At the HISS level, a slab model of the (11-20) surface of ScRbS2 (about 10 Å thick, with Na for the outermost Rb) shows a computed direct band gap of 3.022 eV.

According to optB88-vdW, a (11-20) film of PdAgSn2 (about 10 Å thick, with Bi for the outermost Sn) has a computed band gap of 0.00 eV.

At the PET-OMat-S (machine-learned potential) level, Ta2Rh2In (I4/mmm) shows a ΔEf of -0.43 eV per atom.

At the DFT-PBEsol level, the (010) facet of TbSeO3Cl (Pnma) (7.0 Å film) shows a computed band gap of 0.26 eV.